Simulation summary

Crystal  Theory  Remark  Eth (thermochemical, 0 K) [eV]
the gas-phase ion-pair formation e⁻ + SiMe(NH2)2 → Si(NH2)2⁺ + CH3⁻ + e⁻  r²SCAN-D4//ωB97X-D3(BJ)  not checked against measurements  9.81
gas-phase dissociative ionization e⁻ + PH2Et → PHEt + H⁺ + 2 e⁻  PBE0-D3(BJ)//ωB97X-D3(BJ)  not checked against measurements  16.95
dissociative electron attachment to gas-phase IrBr(CO)₂ yielding Br⁻ and Ir(CO)₂  r²SCAN-D4//ωB97X-D3(BJ)  not checked against measurements  0.34
the gas-phase ion-pair formation e⁻ + Mo(iPrCp)H2 → Mo(iPrCp)H⁺ + H⁻ + e⁻  ωB97M-V//ωB97X-D3(BJ)  not checked against measurements; a ground state's spin is unsure  8.14
the gas-phase dissociative electron attachment e⁻ + SnCl3(OCH2CF3) → SnCl2(OCH2CF3) + Cl⁻  B2GP-PLYP-D3(BJ)//ωB97X-D3(BJ)  not checked against measurements  -0.03
gas-phase ion-pair formation e⁻ + GeH2(tBu) → GeH(tBu)⁺ + H⁻ + e⁻  B2GP-PLYP-D3(BJ)//ωB97X-D3(BJ)  not checked against measurements  9.60
the gas-phase ion-pair formation e⁻ + Ni(CO)2(NMe3) → Ni(CO)2⁻ + NMe3⁺ + e⁻  B2GP-PLYP-D3(BJ)//ωB97X-D3(BJ)  not checked against measurements; the double hybrid and the other functionals disagree; spin-contaminated  10.39
reaction SnCl(OH)₃(g) + e⁻ → SnCl(OH)₂⁻(g) + OH(g)  ωB97M-V//ωB97X-D3(BJ)  not checked against measurements  0.22